corundum-type Ta2Mg4O9 (P-3c1, #165), -1% biaxial strain in the (11-20) plane by HSEsol → calculated E_gap 5.8 eV
Pd2ZrAg (P63/mmc, #194) by HSE06 hybrid DFT → calculated E_gap 0.0 eV
In2Ca3O6 (I4/mmm, #139), at 3 GPa by HSE06 hybrid DFT → calculated E_gap 2.4 eV
CdZn5GeO8 (Immm, #71), on the lattice of Zn5CdSnO8 by HSE06 hybrid DFT → calculated E_gap 2.2 eV